TiV (space group Cmmm) / SevenNet-l3i5 (machine-learned potential) / lowest optical phonon at the zone centre (negative if imaginary) 108.7 cm⁻¹
MoP (space group P-6m2) / DFT-PBEsol / lowest optical phonon at the zone centre (negative if imaginary) 409.9 cm⁻¹
Co2Si (space group Fm-3m) / DFT-PBE / lowest optical phonon at the zone centre (negative if imaginary) 235.8 cm⁻¹
ordered AlAs0.5P0.5 (space group R3m) / DFT-PBE / lowest optical phonon at the zone centre (negative if imaginary) 90.36 cm⁻¹
AuZnGa4 (space group Pmn21) / PET-OMat-S (machine-learned potential) / lowest optical phonon at the zone centre (negative if imaginary) -25.71 cm⁻¹
Ga4C (space group R-3m) / DFT-PBE / lowest optical phonon at the zone centre (negative if imaginary) -58.22 cm⁻¹
SrScFeMnO6 (space group R3) / PET-OMat-S (machine-learned potential) / lowest optical phonon at the zone centre (negative if imaginary) 125.8 cm⁻¹
NiCu3 (space group Pm-3m) / PW91 / lowest optical phonon at the zone centre (negative if imaginary) 187.6 cm⁻¹
CdS (space group P63/mmc) / DFT-PBEsol / lowest optical phonon at the zone centre (negative if imaginary) 59.69 cm⁻¹
otavite (CdCO3) / MACE-MPA-0 (machine-learned potential) / lowest optical phonon at the zone centre (negative if imaginary) 90.75 cm⁻¹
ordered In0.5Ga0.5P0.5As0.5 (space group R3m), +2.4% (0001) biaxial strain, out-of-plane dimension fixed / DFT (LDA) / lowest optical phonon at the zone centre (negative if imaginary) 57.07 cm⁻¹
B2NP (space group P-3m1) / GFN1-xTB (tight binding) / lowest optical phonon at the zone centre (negative if imaginary) 12.30 cm⁻¹